DFT results

Compound	Space group	System	Method	Result
HfTe₂ (hafnium(IV) telluride)	-	sheet	DFT (PBE)	mean nearest-neighbour (NN) spacing 2.897 Å; height difference Δz between the highest and lowest atoms 3.542 Å; unit-cell edge length a 3.972 Å; ⟨d⟩ from the Te site to its 3 NNs 2.897 Å
GaTe (gallium monotelluride)	-	sheet, uniaxially strained in-plane by +2%, normal to a shortest lattice vector	DFT (PBEsol)	mean nearest-neighbour (NN) spacing 2.553 Å; height difference Δz between the highest and lowest atoms 4.960 Å; distance from tellurium to the closest atom in its first coordination shell 2.669 Å; maximum distance from Te to its first-shell neighbors 2.682 Å; in-plane transverse strain -0.397 %
InAlN2	Pmn21	+3% biaxial strain in the (001) plane, other dimensions held	DFT (PBE)	mean nearest-neighbour (NN) spacing 1.999 Å; distance from indium to the closest atom in its first coordination shell 2.186 Å; maximum distance from In to its first-shell neighbors 2.252 Å
Co3Sn2S2	R-3m	-3% biaxial strain in the (11-20) plane, other dimensions held	DFT (PBEsol)	mean nearest-neighbour (NN) spacing 2.250 Å; distance from sulfur to the closest atom in its first coordination shell 2.116 Å; maximum distance from S to its first-shell neighbors 2.123 Å
ordered SnSe₀.₅Te₀.₅	-	sheet, +1% in-plane biaxial strain	DFT (r2SCAN)	mean nearest-neighbour (NN) spacing 2.779 Å; height difference Δz between the highest and lowest atoms 3.111 Å; distance from tin to the closest atom in its first coordination shell 2.671 Å; maximum distance from Sn to its first-shell neighbors 3.268 Å
stannite Cu₂GeHgS₄	-	+2% biaxial strain in (001), no Poisson relaxation	DFT (r2SCAN)	mean nearest-neighbour (NN) spacing 2.331 Å; distance from germanium to the closest atom in its first coordination shell 2.274 Å; maximum distance from Ge to its first-shell neighbors 2.274 Å
KLaO₆Ti₂	Amm2	+2% biaxial strain in (001), no Poisson relaxation	DFT (PBEsol)	mean nearest-neighbour (NN) spacing 2.071 Å; distance from oxygen to the closest atom in its first coordination shell 1.901 Å; maximum distance from O to its first-shell neighbors 2.052 Å
NbPtS2Se2	-	sheet	DFT (PBEsol)	mean nearest-neighbour (NN) spacing 2.452 Å; height difference Δz between the highest and lowest atoms 3.198 Å; unit-cell edge length a 3.536 Å; lattice constant b 6.009 Å; ⟨d⟩ from the Nb site to its 6 NNs 2.547 Å
BeCd₄Te₈Zn₃	Pm	+2% biaxial strain in (100), no Poisson relaxation	DFT (LDA)	mean nearest-neighbour (NN) spacing 2.632 Å; distance from zinc to the closest atom in its first coordination shell 2.599 Å; maximum distance from Zn to its first-shell neighbors 2.680 Å
ordered Ba₀.₅Sr₀.₅CaSn	Pmn2₁	+5.4% shear, axes [001] and [100]	DFT (PBEsol)	mean nearest-neighbour (NN) spacing 3.265 Å; distance from tin to the closest atom in its first coordination shell 3.145 Å; maximum distance from Sn to its first-shell neighbors 3.880 Å
TaSnS3Se	-	sheet, +1% biaxial strain in its plane	DFT (r2SCAN)	mean nearest-neighbour (NN) spacing 2.493 Å; height difference Δz between the highest and lowest atoms 2.935 Å; distance from tantalum to the closest atom in its first coordination shell 2.360 Å; maximum distance from Ta to its first-shell neighbors 2.674 Å
C₃Ge₅Si₈	Cm	+2.4% biaxial strain in (001), no Poisson relaxation	DFT (PBEsol)	mean nearest-neighbour (NN) spacing 2.142 Å; distance from carbon to the closest atom in its first coordination shell 1.895 Å; maximum distance from C to its first-shell neighbors 2.112 Å
TiW	Cmmm	ε = +3% along [010], all other strain components zero	DFT (PBEsol)	mean nearest-neighbour (NN) spacing 2.713 Å; distance from titanium to the closest atom in its first coordination shell 2.713 Å; maximum distance from Ti to its first-shell neighbors 2.800 Å
Ni3Sn2	Pnma	+2% biaxial strain in the (001) plane, other dimensions held	DFT (PBEsol)	mean nearest-neighbour (NN) spacing 2.539 Å; distance from nickel to the closest atom in its first coordination shell 2.498 Å; maximum distance from Ni to its first-shell neighbors 2.886 Å
GeO₄Ti	P2₁/c	lattice fixed to that of SnGeO₄	DFT (PBE)	mean nearest-neighbour (NN) spacing 1.973 Å; ⟨d⟩ from the Ti site to its 6 NNs 2.026 Å
ordered InAs₀.₆Sb₀.₄	C2	lattice fixed to that of Ga₅As₃Sb₂	DFT (PBE)	mean nearest-neighbour (NN) spacing 2.539 Å; ⟨d⟩ from the In site to its 4 NNs 2.574 Å